Simulation summary

compound  symmetry  case  method  ionization energy [eV]
TiBaOF₄(001)  Pbcm  terminated by half a plane of OF₂, with BaTiF₂ beneath, from the bulk band edges  HSE06 hybrid DFT  9.23
Mg₇Sr₆H₂₆(001)  C2/m  Sr-terminated, with 2 H beneath, from the bulk band edges  HSE06 hybrid DFT  5.09